First-principles data

Task: estimate the r2SCAN+U+rVV10 result for LiV2Br6 (P-31m).
Answer: V local moment 2.26 Bohr magnetons and Br local moment -0.03 Bohr magnetons